* PbSnSe2 (P4/mmm), +0.8% biaxial strain in the (001) plane: DFT (PBEsol) (remark: without LO-TO splitting) highest-frequency Γ mode without LO–TO splitting 103 cm⁻¹
* Be2CdZnS4 (beryllium cadmium zinc sulfide) (P3m1): GAM (remark: without LO-TO splitting) highest-frequency Γ mode without LO–TO splitting 584 cm⁻¹
* TaNbWC3 (tantalum niobium tungsten carbide) (Fmm2): r2SCAN+rVV10 calculated VBM–CBM gap 0.00 eV
* Cr6PdPtN2 (chromium palladium platinum nitride) (Fm-3m), [001]–[110] shear strain: +2.25%: HSE12s mean density of states in a window of roughly ±0.2 eV centred on EF 0.345 states/eV per atom, spin polarization around the Fermi energy 17.97 %, largest on-site spin moment 2.998 μ_B
* CoGa2S4 (I-4): r2SCAN+rVV10 net spin moment 0.43 Bohr magnetons per atom
* SrO2 (strontium oxide) (Cmcm), +2.25% uniaxial deformation along [001], cell otherwise fixed: DFT (r2SCAN) mean nearest-neighbour distance 1.832 Å, shortest O–X distance (X in the first shell) 1.496 Å, longest center-to-vertex distance in the O coordination polyhedron 1.496 Å
* D022 Pd3V, (001) in-plane biaxial strain of +2%, no out-of-plane cell relaxation: MEAM (force field) (remark: without LO-TO splitting) highest-frequency Γ mode without LO–TO splitting 245 cm⁻¹
* intermetallic MgCu4In (F-43m): DFT (PBEsol) lowest optical-branch frequency at the BZ center (negative for an imaginary mode) 93.64 cm⁻¹